| crystal | space group | case | method | remark | result |
|---|---|---|---|---|---|
| Mo1 Se2 | - | atomically thin sheet, +0.5% biaxial strain in its plane | GFN1-xTB (tight binding) | - | total energy per atom referenced to zero strain 0.485 meV/atom; mean in-plane 2D stress (positive = tensile) 0.468 N/m |
| O6 Pb1 Sr1 Ti2 | Pmm2, No. 25 | +3.6% uniaxial strain along [010] | PBE | - | total energy per atom referenced to zero strain 5.788 meV/atom |
| Pt1 S2 Se2 Sn1 | Pm, No. 6 | +1.2% uniaxial strain along [010] | PBE+D3(BJ) | - | total energy per atom referenced to zero strain 1.033 meV/atom; uniaxial tensile stress (negative in compression) 1.266 GPa |
| GeBi2Te4 | - | sheet, -0.5% uniaxial strain in its plane, at right angles to a shortest lattice vector | PET-OMAD-S (machine-learned potential) | - | total energy per atom referenced to zero strain 0.101 meV/atom; in-plane uniaxial stress (+ tensile, − compressive) -0.299 N/m |
| Ba1 O6 Pb1 Zr2 | Pmm2, No. 25 | +1% uniaxial strain along [010] | SevenNet-0 (machine-learned potential) | - | total energy per atom referenced to zero strain 0.938 meV/atom; uniaxial tensile stress (negative in compression) 1.904 GPa |
| Ge2 Si1 | P3m1, No. 156 | +4.5% biaxial strain in the (0001) plane | Tersoff (force field) | - | total energy per atom referenced to zero strain 49.05 meV/atom; average in-plane stress (tensile positive) 7.448 GPa |
| SnPt2S3Se3 | P3m1 | +0.75% uniaxial strain along [11-20] | r²SCAN+D3(BJ) | - | total energy per atom referenced to zero strain 0.528 meV/atom; uniaxial tensile stress (negative in compression) 1.065 GPa |
| Ag3 Au1 Cu2 Sn2 | Pm, No. 6 | +3% biaxial strain in the (010) plane, other dimensions held | PW91 | doubtful | total energy per atom referenced to zero strain 17.29 meV/atom |
| AgInSe2 | R-3m | +0.8% uniaxial strain along [1-100] | PET-OMat-S (machine-learned potential) | - | total energy per atom referenced to zero strain 0.276 meV/atom; uniaxial tensile stress (negative in compression) 0.515 GPa |
| Zn3CdS2SeTe | Cm | +1.5% biaxial strain in the (001) plane, other dimensions held | PBEsol | - | total energy per atom referenced to zero strain 4.045 meV/atom; average in-plane stress (tensile positive) 1.996 GPa |
| Al2 Ni9 Pd1 | P4/mmm, No. 123 | -3% biaxial strain in the (001) plane | PET-OMat-S (machine-learned potential) | - | total energy per atom referenced to zero strain 15.58 meV/atom; average in-plane stress (tensile positive) -7.871 GPa |
| thortveitite-type In2Si2O7 | - | -1% biaxial strain in the (001) plane | PBEsol | - | total energy per atom referenced to zero strain 1.739 meV/atom; average in-plane stress (tensile positive) -2.113 GPa |
| Cd2 F6 Pb1 | I4/mmm, No. 139 | +3% biaxial strain in the (001) plane, other dimensions held | PBEsol | - | total energy per atom referenced to zero strain 16.05 meV/atom; average in-plane stress (tensile positive) 5.458 GPa |
| ordered InSe0.25S0.75 | Pm, No. 6 | +2.4% shear strain between [001] and [010] | PET-OMat-S+D3(BJ) (machine-learned potential) | - | total energy per atom referenced to zero strain 0.683 meV/atom; shearing stress 0.399 GPa |
| ordered W0.5Mo0.5Se2 | - | atomically thin sheet, +2% biaxial strain in its plane | Stillinger-Weber (force field) | - | total energy per atom referenced to zero strain 11.16 meV/atom; mean in-plane 2D stress (positive = tensile) 2.699 N/m |
| rock-salt InN | Fm-3m, No. 225 | +0.75% uniaxial strain along [001] | LDA | - | total energy per atom referenced to zero strain 0.440 meV/atom; uniaxial tensile stress (negative in compression) 1.629 GPa |